First-principles data

the reaction CH3CH(CH3)OH* → CH3CH(CH3)O* + H* on Ru(0001) precovered with 1.9 chd per nm², 1.59 nm² cell, chd: 1,3-cyclohexadiene; rev-vdW-DF2 (remark: this method missed its lab check on clean surfaces' barriers; any barrier to entering the layer is left out); energy of the transition state relative to the gas-phase reactant: -0.29 eV
the reaction MoH2Cp2* → MoH2(cyclo[CCHCHCHCH])(Cp)* + H* on Mo(321) precovered with 6.6 CO per nm², 1.67 nm² cell; optB88-vdW//rev-vdW-DF2 (remark: the same calculation in rev-vdW-DF2 missed its lab check on clean surfaces' barriers; the barrier may be too low, as DFT didn't follow the whole path; DFT didn't follow the whole path); energy of the transition state relative to the gas-phase reactant: -2.78 eV
reaction Rh(MeCp)(chd)* → Rh(chd)* + (MeCp)* on Rh(111) precovered with 10.2 H per nm², 1.57 nm² cell, chd: 1,3-cyclohexadiene; RPBE//rev-vdW-DF2 (remark: the path may rise further; any barrier to entering the layer is left out; only an estimate, as no saddle converged); energy of the transition state relative to the gas-phase reactant: 1.50 eV
reaction Ir(acac)(CO)2* → Ir(CH3C(O)CC(CH3)O)(CO)2* + H* on Ir(211) precovered with 4.4 Al per nm², 1.82 nm² cell, acac: acetylacetonate; rev-vdW-DF2 (remark: this method missed its lab check on clean surfaces' barriers; only an estimate, as no saddle converged); energy of the transition state relative to the gas-phase reactant: -3.78 eV; energy of the transition state less that on the clean surface, both relative to the gas: -0.46 eV